{"formula": "O_i point defect near the interface of a-HfO2 on a-SiO2", "case": "1.0 Å into amorphous HfO2 from interface 2, bonded to 2 Hf + 1 O at charge +2 and to 2 Hf + 1 Si at charge -2", "xc": "HSE06", "remark": "one site in one model", "net spin magnetic moment in charge state +1 [μ_B]": 1, "nearest-neighbour distance of the O atom (O–O), q = +1 [Å]": 1.444, "IAO charge of the O atom, charge state +1 [e]": -0.41, "Hirshfeld spin moment of the O atom carrying the most spin, charge state +1 [μ_B]": 0.56}